Calculated properties

| Formula | Space group | Case | Theory | Result |
|---|---|---|---|---|
| S8Sn3Ti | - | two-dimensional crystal, at the lattice parameters of ZrSn3S8 | rSCAN | ionization energy 6.99 eV |
| AgBiInNi3 | P-6m2, #187 | - | PET-OMat-S (machine-learned potential) | lowest optical phonon at the zone centre (negative if imaginary) -53.60 cm⁻¹ |